Calculated properties

[LDA on PBEsol geometries] CoSi in P213, randomly placed interstitial N atoms, 12.0 per 100 lattice sites, begun with parallel moments (remark: not fully relaxed): density of states at the Fermi level = 0.40 states/(eV atom)